Simulation summary

At the HSE06 hybrid DFT level, BaTeO4 (space group I41/a) shows a computed smallest direct band-gap energy Eg,dir of 4.62 eV.
At the HSE06 hybrid DFT level, Cl3 Ir1 S1 (space group No. 8) shows a computed smallest direct band-gap energy Eg,dir of 3.29 eV.
At the r2SCAN meta-GGA level, B1 C4 N4 Rh1 (space group No. 119) shows a computed smallest direct band-gap energy Eg,dir of 1.94 eV.
According to HSE06 hybrid DFT, Au1 Cs6 I1 O2 (space group No. 187) has a computed smallest direct band-gap energy Eg,dir of 2.64 eV.
According to HSE06 hybrid DFT, Ba2 Bi1 Lu1 O6 (space group No. 148) has a computed smallest direct band-gap energy Eg,dir of 3.74 eV, a bandgap calculated with spin–orbit coupling (SOC) of 3.58 eV, a D_calc of 8.13 g/cm3 and a signed distance to the hull of all other phases (positive above) of -82 meV/atom.
At the HSE06 hybrid DFT level, Pt3 S6 Tl2 Zn2 (space group No. 166) shows a computed smallest direct band-gap energy Eg,dir of 1.36 eV.
At the HSE06 hybrid DFT level, Ba3Er4O9 (space group P3) (remark: 4f levels left out) shows a computed smallest direct band-gap energy Eg,dir of 4.93 eV.
At the HSE06 hybrid DFT level, ThTaO3(BO3) (space group Cmcm) shows a computed smallest direct band-gap energy Eg,dir of 5.46 eV.
At the HSEsol level, As3 Cs2 (space group No. 69) shows a computed smallest direct band-gap energy Eg,dir of 0.94 eV and a D_calc of 4.19 g/cm3.
At the r2SCAN meta-GGA level, Au6 Co8 Pb13 Th13 (space group No. 146) shows a computed smallest direct band-gap energy Eg,dir of 0.41 eV.
According to HSE06 hybrid DFT, Cr1 Cs2 N4 Ti1 (space group No. 216) has a computed smallest direct band-gap energy Eg,dir of 1.19 eV.
According to HSE06 hybrid DFT, Rb2CaH4 (space group I4/mmm) has a computed smallest direct band-gap energy Eg,dir of 4.43 eV.
According to PBE0, F6 K1 P1 (space group No. 216) has a computed smallest direct band-gap energy Eg,dir of 10.58 eV, a D_calc of 2.19 g/cm3 and a signed distance to the hull of all other phases (positive above) of 8 meV/atom. In the lab, F6 K1 P1 (phase not stated) shows a density of 2.591 g/cm³.
At the r2SCAN meta-GGA level, Ba1 I3 Sr1 (space group No. 36) shows a computed smallest direct band-gap energy Eg,dir of 0.77 eV.
According to HSE06 hybrid DFT, Br1 I1 Zr1 (space group No. 160) has a computed smallest direct band-gap energy Eg,dir of 1.76 eV.
At the r2SCAN+U level, Fe1 Li1 Na1 O3 (space group No. 43) shows a computed smallest direct band-gap energy Eg,dir of 1.30 eV.